rev-vdW-DF2//r2SCAN+rVV10 gives the ligand transfer Cl* + HCOOH → HCOO* + HCl, which hands HCOO to a top Ga atom (originally bonded to 3 N and 2 Cl) on GaN(0001) with 3 Cl per 4 outermost Ga atoms (surface unit cell of 1.05 nm²) (remark: not checked against measurements; includes a rearrangement after desorption; other bonds change too; the polar slab has an unscreened field; the product has a lower form) a desorption energy of the gaseous product of -0.17 eV. r2SCAN gives the Hᵢ–V_As pair in GaAs (spin magnetic moments of 1 and 0 μB in charge states -1 and -2, respectively) (remark: one charge is never the lowest (negative U); the same atoms are lower as another defect; one vibration describes it poorly; such barriers missed their lab check, and real ones can be far lower) a classical capture barrier from the configuration-coordinate curves (electron capture at charge -1) of 0.18 eV. r2SCAN predicts that monoclinic HfO₂ (P21/c) with compensating vacancies on 3.12% of the O sites and 12.5 cat.% La successively filling adjacent cation planes perpendicular to the b axis of the polar phase (σ = 0, Hf₂₈La₄O₆₂ supercell) (remark: not checked against measurements) has a mean optical permittivity of 4.51. r2SCAN+rVV10 predicts that B substituting for Si at the coincidence interface of Pnma NiSi(010) with two sheets of graphene (substituting for Si 3.6 Å from the interface plane, one solute atom per 1.13 nm², matched at 4:21 surface cells, rotated by 12.6°, graphene strained by 2.4% and 1%) (remark: not checked against measurements; an idealized interface, with no sites tried inside the graphene) has a segregation energy from a substitutional site in bulk NiSi (negative if bound) of -0.78 eV.